{"formula": "epsilon-Bi2O3", "sg": "Pccn", "xc": "a learned potential, on slabs that it relaxed and DFT didn't", "weighted surface energy ⟨γ⟩ from the Wulff construction (slabs optimised with an ML potential, not with DFT) [J/m^2]": 0.43, "surface area share of the dominant form in the equilibrium morphology (slabs relaxed by ML potential, not DFT) [%]": 53, "Wulff shape flatness (MLIP-relaxed slabs, no DFT relaxation)": 1.8, "equilibrium morphology elongation (slabs optimised with an ML potential, not with DFT)": 1.32, "Wulff shape sphericity (MLIP-relaxed slabs, no DFT relaxation)": 0.83}